Simulation summary

Compound; Case; Functional; Remark; Total energy of the corresponding bulk phase relative to the bulk m-phase (P21/c) [meV per cation]
freestanding polar orthorhombic (Pmn2_1) HfO2 (011) slab with 5 cation layers; indexed on a 3.4 × 5.1 × 3.8 Å cell, with 4 H2O taken up on each face per 43 Å² cell, faces named by its polarization as cut; one-shot HSE06 on r2SCAN+rVV10 orbitals and geometries; not checked against measurements; 136.2
a free-standing (001) film of 8 cation layers cut from non-polar orthorhombic (Pbcn) ZrO2; indexed on a 5.0 × 5.6 × 5.2 Å cell, bare; r2SCAN on r2SCAN+rVV10 geometries; not checked against measurements; 125.9
a free-standing (011) film of 8 cation layers cut from polar orthorhombic (Pca21) Hf0.5Zr0.5O2; polar axis c, Hf and Zr in alternate planes, with 1 × (O²⁻ added on the positive face and O²⁻ taken off on the negative face) per 37 Å² cell; one-shot HSE06 on r2SCAN+rVV10 orbitals and geometries; not checked against measurements; 66.1